DFT results

Compound, Space group, System, Method, Remark, Result
V_O filled by two H in low-density amorphous InGaZnO4 (mass density 4.75 g/cm³), -, mean over sites, DD-PBE0 + transition-state theory with r2SCAN prefactors, a learned potential made the glass; not checked against measurements; a larger cell would probably lower r2SCAN's barrier at some sites, "log10 of the lowest-barrier hop's rate per second (charge 0, from two H on metals to H2, at 100 °C) -5.2; log10 of the lowest-barrier hop's rate per second (charge 0, from two H on metals to H2, at 250 °C) 0.1; log10 of the lowest-barrier hop's rate per second (charge 0, from two H on metals to H2, at 400 °C) 3.1"
zinc blende aluminum phosphide, -, "Sb_Al, neutral", r2SCAN + T-matrix and Boltzmann transport, this method missed its lab check, lattice thermal conductivity at 300 K (1e17 defects/cm³) 105 W/(m K); lattice thermal conductivity at 300 K (1e18 defects/cm³) 97.8 W/(m K); lattice thermal conductivity at 300 K (1e19 defects/cm³) 72.1 W/(m K); lattice thermal conductivity at 300 K (1e20 defects/cm³) 29.6 W/(m K); lattice thermal conductivity at 300 K (1e21 defects/cm³) 7.51 W/(m K)
3C-silicon carbide, -, "Sn_C, neutral", PBEsol (partly with r2SCAN force constants) + T-matrix, not checked against measurements, resonant phonon-scattering frequency 3.6 THz
gas-phase silyl group transfer between MoOCl4 and SiH2Cl2 producing MoO(SiHCl2)Cl3 and HCl, -, -, r2SCAN-D4//ωB97X-D3(BJ) (ωB97X-V for some structures), not checked against measurements, "activation enthalpy at 298 K (from separated reactants, singlet path) 119.6 kJ/mol"
gas-phase dissociative ionization e⁻ + HfCl4(NMe3) → HfCl4⁺ + NMe3 + 2 e⁻, -, -, B2GP-PLYP-D3(BJ)//ωB97X-D3(BJ), not checked against measurements, thermochemical threshold energy at 0 K 12.60 eV
clean (100)-oriented TiN surface, -, "reaction [C4H7O]* + Mo(PhEt)2 → [C4H7O]Mo(PhEt)* + PhEt (Mo(PhEt)2 = bis(ethylbenzene)molybdenum) at a full inhibitor layer of butanal (bound by butanal → C4H7O* + ½ H2; 5.6 per nm²), less one molecule per cell,, 1.78 nm² cell", r2SCAN+rVV10, not checked against measurements, reaction energy (from the separated reactants to the separated products) 1.28 eV
β-silicon nitride, -, "C_i, net spin 1 μB at charge +3 and 0 μB at charge +2, in a metastable form at charge +2", HISS, -, mass-weighted displacement ΔQ between the charge states (+3/+2) 1.55 amu^½ Å; largest displacement of an atom between the charge states (+3/+2) 0.22 Å
wurtzite Al0.67Sc0.33N(0001) thin-film capacitor with its top and bottom Pt(111) electrodes shorted together, -, "8 cation planes thick, ordered alloy with zigzag chains of the rarer cation, fcc Pt strained to fit the film, abrupt single-domain model, with Mg in place of all the outermost cations at its top interface, polarized away from the top interface, planes counted from the interface that the polarization points away from", r2SCAN+rVV10, not checked against measurements, out-of-plane polar cation-anion offset in cation plane 7 0.50 Å; out-of-plane polar cation-anion offset in cation plane 8 0.55 Å
Cu2O(100) with 5.6 bridging OH per nm² (a model of copper's native oxide), -, "reaction HfCl4 → HfCl3* + Cl* at a full inhibitor layer of butanethiol (bound by BuSH + OH* → C4H9S* + H2O; 5.6 per nm²), 1.43 nm² cell, gas at 10 Pa", transition-state theory on HSE06-D3(BJ)//r2SCAN+rVV10, "not checked against measurements; from a constrained structure, not a true saddle; the final products' energy is unknown; with estimated vibrations", "log10 of the net rate per site in s⁻¹, ignoring competing reactions (150 °C) -39.2; log10 of the net rate per site in s⁻¹, ignoring competing reactions (250 °C) -31.7; log10 of the net rate per site in s⁻¹, ignoring competing reactions (350 °C) -26.6"
HZO (HfZrO4), #7, "H_i-O_i, polar orthorhombic phase, Hf and Zr in alternate (001) planes, charge -3", r2SCAN meta-GGA, "such values missed their lab check, which had only other elements", initial-state Zr 3d binding-energy shift from the perfect crystal (one atom 1.6 Å from the defect's centre) -0.55 eV; initial-state Zr 3d binding-energy shift from the perfect crystal (one atom 1.8 Å from the defect's centre) -0.29 eV
bare (01-12) surface of α-Fe2O3, -, "reaction Fe* + 3 Hacac(g) → Fe vacancy holding 3 H + Fe(acac)3(g) at a top Fe atom (originally bonded to 5 O), 1.35 nm² cell", rev-vdW-DF2//r2SCAN+rVV10, r2SCAN+rVV10 missed its lab check on which materials etch; another spin state is close in energy, overall reaction energy per atom removed -0.80 eV
fluorinated (-111)-oriented slab of monoclinic ZrO2 with 18.0 × 10¹⁴ fluorine atoms per cm², -, "ligand transfer F* + Si(CH3)4 → CH3* + SiF(CH3)3, which hands CH3 to a top Zr atom (originally bonded to 5 F and 3 O), 1.33 nm² cell", RPBE//r2SCAN+rVV10, "not checked against measurements; the starting site has a lower form; the surface is metastable, as it has a lower form", "adsorption energy before reaction (negative if bound) 0.28 eV; reaction energy (from the separated reactants to the separated products, in the surface's lowest form found) 0.85 eV"
the gas-phase dissociative electron attachment e⁻ + RuBr2(CO)4 → RuBr(CO)4⁻ + Br, -, -, B2GP-PLYP-D3(BJ)//ωB97X-D3(BJ), not checked against measurements, thermochemical threshold energy at 0 K -0.41 eV
C, Fd-3m, "Al on C's site next to interstitial H, in its lowest form at each charge", r2SCAN meta-GGA, the pair may not be bound, "relaxation volume (charge -2, Fermi level at the valence band top) 16.0 Å³; relaxation volume (charge -2, Fermi level at the conduction band bottom) 14.3 Å³; slope of the formation energy with tensile biaxial strain in the (001) plane (charge -2, Fermi level at the valence band top, minimum over orientations) -868 meV/%; slope of the formation energy with tensile biaxial strain in the (001) plane (charge -2, Fermi level at the valence band top, maximum over orientations) -675 meV/%; slope of the formation energy with tensile strain under uniaxial stress along [110] (charge -2, Fermi level at the valence band top, minimum over orientations) -568 meV/%; slope of the formation energy with tensile strain under uniaxial stress along [110] (charge -2, Fermi level at the valence band top, maximum over orientations) -278 meV/%"
baddeleyite-type hafnia, -, "B_i, net spin 1 μB at charge -2 and 0 μB at charge -3, in a metastable form at charge -2", HSE06 hybrid DFT, one charge is never the lowest (negative U), transition level above valence band (-2/-3) 4.51 eV; transition level below conduction band (-2/-3) 1.21 eV
acetic acid/Mo(110) adsorption system with a clean substrate surface, -, "coverage 0.89 per nm², intact", RPA@PBEsol//r2SCAN+rVV10, not checked against measurements, adsorption energy (negative if bound) -1.46 eV
Zn/Sb-substituted TiO2 with the α-PbO2 crystal structure (1 Ti-site Zn and 2 Ti-site Sb per 8 f.u.), -, "lowest arrangement found, stress-free", HSE06 on r2SCAN+rVV10 geometries, the same calculation in r2SCAN+rVV10 missed its lab check; these methods wrongly put other TiO2 phases below rutile; the α-PbO2-type cell's phonons weren't tested, energy relative to the rutile phase -1.0 meV per formula unit
Si(001)-2×1 surface without adsorbates, -, "band of the symmetric Si-H stretch of SiH2 bonded to C and Ge (one mode per cell) at the reacting site after the step SiH3CH3(g) → SiH2CH3* + H* (at neighbouring atoms of two dimers in one row (bare Ge and bare Ge)), 2.4 nm² cell", r2SCAN+rVV10, "not checked against measurements; this method's intensities are noisy on Si and Ge, and weak ones by twofold or more; the product may have lower forms", "infrared intensity (per cell, field normal to the surface) 24 km/mol"
polar orthorhombic (Pca21) HfO2 with Al on 6.25% of the cation sites and compensating vacancies on 1.56% of the O sites, -, "(001) film at -2% biaxial strain, one quasi-random Hf30Al2O63 cell, uniform polarization reversal with the polar and spacer layers swapping roles", DFT (PBEsol), not checked against measurements, "energy of the reversed state relative to the start, with the dopants left in place 30.9 meV per formula unit; spontaneous polarization (half the charge switched along c) 52.0 μC/cm²"
calcium disilicide (CaSi2), #166, Si_Ca–V_Ca defect complex, RPBE, the same calculation in r2SCAN missed its lab check on diffusion in compounds, effective formation energy (stoichiometric crystal at 300 °C) 2.29 eV
bare Ru(0001) surface, -, "reaction Ru(C6H6)(chd) → C12H13Ru* + H* (by C-H scission; Ru(C6H6)(chd) = (benzene)(1,3-cyclohexadiene)ruthenium) at a full inhibitor layer of acetic acid (bound by AcOH → C2H3O2* + ½ H2; 7.6 per nm²), 1.57 nm² cell, gas at 10 Pa", transition-state theory on rev-vdW-DF2//r2SCAN+rVV10, "not checked against measurements; from a constrained structure, not a true saddle; the inhibitors move aside, over an unknown barrier; with estimated vibrations", log10 of the rate constant of the reaction from the adsorbed state in s⁻¹ (250 °C) -52.5
O-site N dopant in amorphous InGaZnO (In/Ga/Zn = 5/1/3), -, "mean over sites, Fermi level at the conduction band minimum, against ½N2 and ½O2", r2SCAN meta-GGA, "a learned potential made the glass; not checked against measurements, and a related check on crystals missed", formation energy (charge +1) 5.17 eV; formation energy (charge -1) 4.37 eV
Ir(CH2CHCH2)(CO)3* → Ir(CO)3* + CH2CHCH2* on Ir(111), -, -, harmonic transition-state theory on RPBE//rev-vdW-DF2, a bond is so stretched that an adsorbate may be little more than its pieces; a ligand is bound by another atom than usual; it probably has a faster way to split, log10 of the forward rate constant in s⁻¹ (200 °C) 2.4; log10 of the forward rate constant in s⁻¹ (300 °C) 4.1; log10 of the forward rate constant in s⁻¹ (400 °C) 5.2
amorphous SiO2 with 4.1 Si-CH3 groups/nm², -, "C atom (in a molecule with no bond to the surface; bonded to 3 H and C; one of 3 alike) of intact adsorbed GaEt3, coverage 0.69 per nm²", r2SCAN on r2SCAN+rVV10 geometries, "one small patch, and a learned potential made the glass", "Bader charge of C (ground state) 0.04 e; Bader charge of C (with the core hole, counting its charge) -1.11 e; adsorbate's gain of Bader electrons with the core hole (which overstates the charge transfer) 0.05; range of the initial-state C 1s shifts over the like atoms (highest less lowest) 0.10 eV"
the gas-phase ion-pair formation e⁻ + HfCl2(NEt2) → HfCl(NEt2)⁺ (rearranged) + Cl⁻ + e⁻, -, -, ωB97M-V//ωB97X-D3(BJ), not checked against measurements, thermochemical threshold energy at 0 K 7.72 eV
wurtzite GaN with La on 4.17% of the cation sites, -, "stress-free, one quasi-random Ga46La2N48 cell, lowest unconstrained path found for polarization reversal in 48 formula units", DFT-LDA, not checked against measurements, switching barrier 107.5 meV per formula unit
the reaction CHCHC(O)CHCC* → CCHC(O)CHCC* + H* on Rh(211), -, -, harmonic transition-state theory on optB88-vdW//rev-vdW-DF2, the same calculation in rev-vdW-DF2 missed its lab check on barriers, "log10 of the forward rate constant in s⁻¹ (200 °C) 7.1; log10 of the forward rate constant in s⁻¹ (300 °C) 8.1; log10 of the forward rate constant in s⁻¹ (400 °C) 8.8; log10 of the backward rate constant in s⁻¹ (300 °C, per site at unit coverages) 5.0"
intermediate in the aqueous cleavage of the Ge-H bond of GeH(SiH3)F-H (a cluster model of SiGe) by HF, -, "3 further explicit waters, etchant at 1 mol/L, associative path; at this point: adduct", ωB97M-V/SMD//B3LYP-D4, -, Ge-H Wiberg bond order (bond to the leaving group) 0.94; intrinsic atomic orbital charge on the central Ge 0.72 e; intrinsic atomic orbital charge on the leaving H -0.11 e
copper (Cu), #225, "free-standing (100) nanofilm (thickness 0.72 nm), 4 atomic layers, with 7.8 N atoms/nm² adsorbed in an ordered layer on the top face, 300 K, current along [011], by projection on atomic spheres", r2SCAN meta-GGA, the adsorbed layer is unstable against desorbing as molecules, share of the ballistic conductance (on the adsorbed N) 6.4 %; share of the ballistic conductance (layer 1 from the top) 16.4 %; share of the ballistic conductance (layer 2 from the top) 20.9 %; share of the ballistic conductance (layer 3 from the top) 27.6 %; share of the ballistic conductance (layer 4 from the top) 28.6 %
splitting of IrCl(CO)* into IrCl* + CO* on the mixed aluminum/iridium-terminated IrAl(110) surface, -, -, r2SCAN+rVV10//rev-vdW-DF2, the same calculation in rev-vdW-DF2 missed its lab check, activation barrier from the adsorbed reactant 0.96 eV
the reaction HN(CH3)2* → N(CH3)2* + H* on Si-terminated TaSi2(10-12), -, -, harmonic transition-state theory on RPBE//rev-vdW-DF2, -, "log10 of the forward rate constant in s⁻¹ (200 °C) 2.5; log10 of the forward rate constant in s⁻¹ (300 °C) 4.3; log10 of the forward rate constant in s⁻¹ (400 °C) 5.6; log10 of the backward rate constant in s⁻¹ (300 °C, per site at unit coverages) 3.6; log10 of the reaction probability per collision from the gas (300 °C) -8.9"
CaCo2Si2, I4/mmm, -, LAK, not checked against measurements, ballistic conductance per area (across the (001) plane) 0.543 ×10¹⁵ S/m²; ballistic conductance per area (across the (100) plane) 0.422 ×10¹⁵ S/m²; ballistic conductance per area (across the (110) plane) 0.410 ×10¹⁵ S/m²; ballistic conductance per area (across the (101) plane) 0.446 ×10¹⁵ S/m²; ballistic conductance per area (across the (111) plane) 0.419 ×10¹⁵ S/m²; ballistic conductance per area (mean over all planes) 0.459 ×10¹⁵ S/m²